* gas-phase abstraction pathway from SiF<sub>4</sub> + SiCl<sub>3</sub> to SiF<sub>3</sub> + SiCl<sub>3</sub>F: PBE0-D3(BJ)//ωB97X-D3(BJ) (remark: the same calculation in ωB97M-V missed its lab check on activation energies) activation enthalpy at 298 K (from separated reactants, doublet path) 118.7 kJ/mol